Formula; Symmetry; Case; Theory; Remark; Mean electron effective mass [m_e]
strontium peroxide; #205; -; DFT (PBEsol); -; 1.80
Al₆Se₅S; #156; pressurized to 1 GPa; HSE06+D3; -; 0.45
C3Se8; P-1; -; rev-vdW-DF2; -; 1.46
rhombohedral UCdO₄; -; (0001)-plane biaxial strain: +4.5%; DFT-LDA; doubtful; 4.40
CH₄N₂Se; #62; using the CH₄N₂S cell parameters; OFR2; -; 1.50
Mg2ZrTiN4; P2/m; -; MS-PBEl; doubtful; 0.41
K2AgAuS2; C2/m; -; r²SCAN+D3(BJ); -; 0.41
C₉H₆FNO₃S; #2; -; PBEsol+D3; -; 3.12
Mo₂W₂S₇Te; #156; +1.6% strain along [112̄0], no Poisson relaxation; HSE06+D3; -; 0.37
La₂SiBr₂; #164; -; rev-vdW-DF2; doubtful: the gap is so narrow that the bands may be inverted; 0.27
RbPaF₆; #67; pressurized to 7.5 GPa; r2SCAN meta-GGA; doubtful; 6.06
C₁₇H₁₀N₅O₈Te₄; #2; -; r²SCAN+D3(BJ); -; 3.11